Simulation summary

| Formula | Symmetry | System | Functional | Remark | Result |
|---|---|---|---|---|---|
| InN(0001) with adsorbed H | - | reaction NH3(g) + H* → NH2* + H2(g) (exchange with a surface group; the molecule's H atom bonds to the surface group's H atom, and the rest of the molecule stays on the surface) at a surface In atom, H coverage of 3/4 monolayer, surface supercell of 1.30 nm² | r²SCAN+rVV10 | the saddle covers only a later part of the step; the saddle may be that of another motion | Bader net atomic charge on the reacting In atom, transition state 1.57 e; Bader net atomic charge on the reacting N atom, transition state -1.25 e |
| bilayer of WSiGeN4 (N-Ge-N-W-N-Si-N from the bottom) on WSi2N4 in AbBcBbA CaAbAaC stacking | - | stacking sequence read from the bottom up, capital letters denote anions, lattice-matched by strain | rev-vdW-DF2 | not checked against measurements | valence band edge E_v relative to the vacuum above the top surface -4.806 eV; CBM energy referenced to the top-surface vacuum level -3.409 eV |
| clean anatase TiO2(101) surface | - | surface O atom (bonded to 2 Ti, and to Si of the adsorbate; 0.3 Å above the adsorbate-free surface's top heavy atom) beside reacted SiCl4 (split into Cl3Si (on O and Ti) and Cl (on Ti)), adsorbed at an areal density of 0.86/nm² | r²SCAN+rVV10 | other products may be lower | shortest O-Ti bond distance 2.08 Å; largest bond length d(O–Ti) 2.22 Å; distance from surface O to the bonded Si atom of the adsorbate 1.60 Å |
| surface reaction CH2CCH2_ads → CH2CCH_ads + H_ads on HfN(100), Hf/N termination | - | - | optB88-vdW//rev-vdW-DF2 | the same calculation in rev-vdW-DF2 missed its lab check | activation energy from the adsorbed reactant 1.16 eV; transition-state energy referenced to the vapour-phase reactant -1.00 eV |
| gas-phase reaction Mo(MeCp)(CO)2(NO) + Si(NH2)4 → Mo(NHSi(NH2)3)(CO)2(NO) + MeCpH | - | second reactant: a molecular model of an amino group; surface modeled: silicon nitride; MeCpH: 1-methylcyclopentadiene | transition-state theory with Eckart tunneling on PW6B95-D3(BJ)//ωB97X-D3(BJ) (ωB97X-V for some structures) | not checked against measurements; another of the model's groups binds in the highest saddle, which may lie too low | log10 k at 100 °C (high-pressure limit, k in cm³ molecule⁻¹ s⁻¹) -30.6; log10 k at 200 °C (high-pressure limit, k in cm³ molecule⁻¹ s⁻¹) -27.6; log10 k at 300 °C (high-pressure limit, k in cm³ molecule⁻¹ s⁻¹) -25.6; log10 k at 400 °C (high-pressure limit, k in cm³ molecule⁻¹ s⁻¹) -24.1 |
| amorphous In-Zn mixed oxide with a molar In-to-Zn ratio of 1:5 | - | Zn atom (bonded to 5 O; 3.80 Å from the defect) at interstitial H (charge -1; as H on metal; nearest metals Zn at 1.6 Å, Zn at 1.7 Å, Zn at 2.9 Å, Zn at 3.2 Å and Zn at 3.2 Å) | r²SCAN | not checked against measurements; a learned potential made the glass; usually not the lowest form at this charge; includes a lasting rearrangement of the glass; without the cell's charged background, about 0.2 eV higher per unit of positive charge; with the core hole its sign may differ | initial-state ΔBE(Zn 1s) vs. the Zn mean in the defect-free film 0.04 eV; initial-state chemical shift of the Zn 1s XPS binding energy from the same atom's defect-free value 0.02 eV |
| wurtzite aluminum nitride | - | missing N atom next to a Mg-on-Al substitution, charge +1, spin 1/2, about Cs symmetry, nucleus: Mg with 3 N at 1.99 to 2.01 Å, part of the defect, 3.33 Å from the atom with the most spin | HSE | - | ²⁵Mg quadrupolar coupling constant C_Q 24.0 MHz; EFG asymmetry parameter η 0.19; spin density integrated over the atom's Voronoi cell 0.153 electrons; s-orbital spin population in the atom's PAW sphere 0.003 electrons; net p-electron spin within the atom's projector augmented-wave sphere 0.010 electrons; d-projected spin magnetization within the atom's PAW sphere 0.002 electrons |
| reaction AlH3(N(CH3)3)* → AlH2(N(CH3)3)* + H* on Al/Ni-terminated NiAl(110) precovered with 0.6 iPr-amd per nm² | - | 1.64 nm² cell, iPr-amd: N,N'-diisopropylacetamidinate | harmonic transition-state theory on RPBE//rev-vdW-DF2 | may be too fast, as any rise to the separated fragments isn't counted | log₁₀ of the forward rate constant k_f (s⁻¹) at 200 °C 12.5; log₁₀ of the forward rate constant k_f (s⁻¹) at 300 °C 12.6; log₁₀ of the forward rate constant k_f (s⁻¹) at 400 °C 12.7; log₁₀ of the reaction probability per gas-surface collision at 300 °C, without blocking by the layer 0.0 |
| Ge(111):H (1 H per top Ge) | - | etch step (*Ge)2GeF2 + H2O(g) → (*Ge)GeF2(OH) + *GeH (H2O breaking the Ge-Ge back bond; once the site has reacted with 1 HF), 1.25 nm² supercell | rev-vdW-DF2//r²SCAN+rVV10 | r2SCAN+rVV10 missed its lab check on barriers | activation barrier relative to the adsorbed reactants 1.42 eV; barrier height relative to the separated reactants 1.12 eV; backward barrier 0.86 eV |
| 4H-SiC | P63mc | Ti on Si's site next to a vacancy of Si, on the hexagonal site of Si and the quasi-cubic site of Si, net spin 2 μB at charge -2 and 1 μB at charge -3 | HISS | such values missed their lab check | E_em for electron capture at q = -2 (vertical, if radiative) 0.21 eV; vertical optical transition energy for electron ionization at q = -3 1.16 eV; E_em^vert (h⁺ capture, initial q = -3) 2.53 eV; vertical absorption energy for exciting a valence band electron to the defect at charge -2 3.47 eV |
| clean Si-Co-Si trilayer-terminated CoSi2(111) | - | surface Co atom (bonded to 7 Si, and to Ti of the adsorbate; 0.5 Å below the adsorbate-free surface's top heavy atom) beside intact adsorbed TiBr4, adsorbed at an areal density of 0.91/nm² | r²SCAN ΔSCF on r²SCAN+rVV10 geometries | its lab check passed, but had no case like this; partly dissociated, with a bond stretched by over 18%; at best metastable, as a reacted form is lower | E_B(Co 2p3/2) − E_B(substrate Co 2p3/2) 0.32 eV; initial-state contribution to the substrate-referenced cobalt 2p3/2 binding-energy shift 0.49 eV; final-state contribution to the Co 2p3/2 core-level shift relative to the substrate peak -0.17 eV |
| amorphous Ga-Zn mixed oxide with a molar Ga-to-Zn ratio of 2:1 | - | Ga atom (bonded to 4 O; 3.53 Å from the defect) at interstitial H (charge +1; as a hydroxyl; nearest metals Ga at 2.3 Å, Zn at 2.4 Å, Ga at 2.5 Å, Ga at 2.5 Å and Zn at 2.6 Å) | r²SCAN | such values missed their lab check; a learned potential made the glass | NQCC C_Q for Ga-71 12.1 MHz; EFG asymmetry parameter η 0.80 |
| V2AlC | P63/mmc | Bi migration by the vacancy mechanism, on Al's site, paired with a vacancy of Al | optB86b-vdW on r²SCAN geometries | not checked against measurements; activation energies built on it missed their lab check | migration energy in the (001) plane 0.84 eV; highest saddle-point energy for solute jumps, relative to the most stable solute–vacancy pair 0.46 eV |
| bare β-Si3N4(10-10) | - | C atom (bonded to 3 H and C) of intact adsorbed acetic acid, coverage 0.76 per nm² | HSE06 ΔSCF on r²SCAN+rVV10 geometries | not checked against measurements; at best metastable, as a reacted form is lower; a bond of the surface opens | C 1s core-level shift (CLS) from the line of C with bonds to 3 H and to C in gas-phase AcOH -1.66 eV |
| monoclinic zirconium oxide | P2_1/c, monoclinic | C-on-O substitution, O sublattice position coordinated by 3 Zr atoms, mean separation 2.09 Å, total spin magnetization 1 μB (charge state +1), 0 μB (charge state 0), metastable state of the 0 defect | r²SCAN | one charge is never the lowest (negative U); the host also self-traps holes; such energies were too low in their lab check | E_em^vert (h⁺ capture, initial q = 0) 1.74 eV; vertical absorption energy for exciting a valence band electron to the defect at charge +1 3.69 eV |
| CH3CHOH adsorbed on Rh(111) precovered with 1.9 (EtCp) per nm² | - | 1.57 nm² cell | rev-vdW-DF2 | - | Bader net charge Q_ads -0.14 e; change in surface work function after adsorption 0.00 eV; harmonic ν_max of the adsorbate 3407 cm-1 |
| the aqueous cleavage of the Si-Sb bond of SiH2(OH)-SbH2 (a cluster model of antimony-doped silicon) by HF2⁻ with NH4⁺ | - | 3 further explicit waters, etchant at 1 mol/L, its parts already together, associative path | ωB97M-V/SMD//B3LYP-D4 | this method missed its lab check | electronic energy ΔE of the prereaction complex referenced to the free reactants -27.6 kJ/mol; electronic energy of the Si–F bond-forming first transition state with respect to the separated reactants -13.0 kJ/mol; electronic energy of adduct IM1 with respect to the separated reactants -22.9 kJ/mol; electronic energy of the second saddle point (Si-Sb breaking) relative to the separated-reactant asymptote -16.9 kJ/mol; E_elec rel. to isolated reactants (2nd intermediate, bond broken, new group on centre) -21.5 kJ/mol; electronic energy of the third transition state (hydrogen transfer) with respect to the separated reactants -21.9 kJ/mol |
| B3-type ZnO with cation-site occupancies of 16.7% Li and 16.7% Ga | - | zero pressure, one Zn32Li8Ga8O48 SQS | r²SCAN | the same calculation in HSE06 missed its lab check | calculated bandgap (counting any defect levels) 1.47 eV |
| aqueous Ge(OH)3-OGe(OH)3 + OH⁻ reaction (Ge–O cleavage, GeO2 cluster model) | - | 2 extra explicit H2O, [etchant] = 1 M, associative pathway | ωB97M-V/SMD//B3LYP-D4 | this method missed its lab check | electronic energy ΔE of the prereaction complex referenced to the free reactants -110.6 kJ/mol; electronic energy of TS1 (Ge–O bond formation and H transfer) relative to the separated reactants -93.4 kJ/mol; ΔE_elec of the intermediate (adduct) vs. separated reactants -128.7 kJ/mol; electronic energy of the second saddle point (Ge-O breaking) relative to the separated-reactant asymptote -91.0 kJ/mol; electronic energy change from the isolated reactants to the product complex -110.4 kJ/mol |
| Si2CN4 | Aea2 | Ni on Si's site, with the pure elements as reservoirs | rev-vdW-DF2 with HSE06 band edges | not checked against measurements | defect formation energy with E_F halfway between the VBM and CBM 5.17 eV; stable charge state q at midgap E_F -1 e |
| alpha-gallium(III) nitride | - | Sc-on-Ga substitution next to a B-on-Ga substitution, charge 0, Cs symmetry, local vibrational mode: the 2nd highest of 6 | HSE06 at r²SCAN's lattice | may lie within the host's longitudinal optical band | vibrational frequency in the harmonic approximation 788 cm-1 |
| amorphous In-Ga oxide (In:Ga = 1:5) | - | Ga atom (neighbours O at 1.90, 1.91, 1.93 and 1.94 Å; H at 1.71 Å; nearest metal Ga at 2.84 Å; 1.71 Å from the defect) at an O vacancy with one H 2.9 Å away (charge -1; as H on metal; the missing O was bonded to 4 Ga; the metals nearest to the vacant site are Ga at 1.4 Å, Ga at 1.5 Å, Ga at 2.4 Å, Ga at 3.5 Å and Ga at 3.8 Å) | LAK ΔSCF on r²SCAN geometries | not checked against measurements; a learned potential made the glass; metals trap two of the electrons, and in HSE06 such forms are almost never as stable as charge +1; without the cell's charged background, about 0.2 eV higher per unit of positive charge | Ga 2p binding energy relative to the average for gallium in the defect-free film -0.17 eV |
| B1 magnesia | - | Sc-on-Mg substitution next to a Li-on-Mg substitution, charge 0, atom: O with 1 Sc at 2.06 Å, 4 Mg at 2.07 to 2.12 Å and 1 Li at 2.24 Å, 2.1 Å from the defect | r²SCAN | - | ground-state Bader charge of O -1.58 e; change in O Bader charge relative to the perfect crystal 0.09 e |
| Mn_3 on clean RuAl(110) | - | most stable isomer lying flat on the surface | GGA-PBEsol | - | shortest intracluster Mn–Mn distance 2.98 Å; d_min to surface Ru 2.40 Å; net Bader charge of the cluster 0.90 e; net spin magnetisation of the cluster by Hirshfeld partitioning 4.1 μ_B; E_adh (vs. isolated cluster at its as-adsorbed geometry, positive if bound) 10.23 eV |
| activated complex in the gas-phase protolytic reaction Ti(CH3)Cl3 + CH3CH(CH3)OH → Ti(CH3CH(CH3)O)Cl3 + CH4 | - | reaction path with 2S+1 = 1 | ωB97X-D3(BJ) | - | magnitude of the imaginary vibrational frequency 1371 cm-1; length of the extra titanium-hydrogen bond connecting the two reaction partners 1.93 Å; Ti-H Mayer bond order (extra bond between the reactants) 0.16; Hirshfeld fragment charge (first reactant) -0.09 e |
| non-crystalline GeS2 | - | one NH3 molecule, energetically preferred site in one glass model, centered 2.55 Å from the nearest atom of the unperturbed network, closest approach N–Ge at 2.00 Å, guest at rest | r²SCAN+rVV10 | a learned potential made the glass | q_Bader(molecule) 0.16 e; longest intramolecular bond length 1.041 Å; max. glass-atom displacement 0.49 Å; strain energy of the glass network 0.46 eV |
| wurtzite GaN with P on 2.08% of the anion sites | - | stress-free, Ga48PN47 cell, uniform polarization reversal through the layered hexagonal structure | r²SCAN | the same calculation in r2SCAN+rVV10 missed its lab check; real films switch at far lower fields | intrinsic coercive field from the maximum slope of the switching path, forward 37.1 MV/cm; intrinsic switching field from the maximum slope of the energy path, backward 37.2 MV/cm |
| reaction Ti(N(CH3)2)4* + H* → Ti(N(CH3)2)3* + HN(CH3)2* on Si-terminated C54-TiSi2(111) precovered with 13.2 H per nm² | - | 1.82 nm² surface supercell | optB88-vdW//rev-vdW-DF2 | the same calculation in rev-vdW-DF2 missed its lab check on clean surfaces' barriers; the layer has a lower arrangement that the search missed; the surface itself rearranges; the layer rearranges into a lower form than its reference; the search may have missed a lower arrangement of the layer; may include a further rebuilding of the surface; the clean surface was searched harder than the layer; the clean surface's cell may differ in width; the clean surface's value is doubtful | change in transition-state energy from the clean surface, with both energies relative to the gas 0.90 eV |
| C | Fd-3m | Ca on C's site, neutral | r²SCAN + T-matrix and Boltzmann transport | this method missed its lab check; rough, as its electronic state depends on the k-points; sensitive to a small gap between the defect's levels | critical defect concentration for a 10% drop in κ_L at 300 K 1.1e+18 cm^-3; critical defect concentration for a 50% drop in κ_L at 300 K 1.5e+19 cm^-3 |
| polar orthorhombic (Pca21) HfO2 with N on 3.12% of the anion sites and compensating vacancies on 1.56% of the O sites | - | (001) film at -2% biaxial strain, Hf32O61N2 cell, lowest unconstrained path found for polarization reversal in 32 formula units | HSE06 on r²SCAN+rVV10 geometries | not checked against measurements; the path passes a structure below both polar states | polarization reversal barrier 43.5 meV per formula unit |
| gas-phase dissociation Cr(CO)5(CNMe)⁻ (in loosely held pieces) → Cr(CO)5 + CNMe⁻ (as loosely held pieces) | - | CNMe: methyl isocyanide | ωB97M-V//ωB97X-D3(BJ) | not checked against measurements | dissociation energy D_0 2.47 eV |
| Mo2C | Pbcn | Sc migration by the vacancy mechanism, on Mo's site, paired with a vacancy of Mo, axes a < c < b | optB86b-vdW on r²SCAN geometries | not checked against measurements; activation energies built on it missed their lab check | E_m along [100] 2.73 eV; in-plane (010) migration barrier, upper bound 2.75 eV; upper limit on the migration energy for diffusion in all three dimensions 2.75 eV; highest saddle-point energy for solute jumps, relative to the most stable solute–vacancy pair 2.41 eV |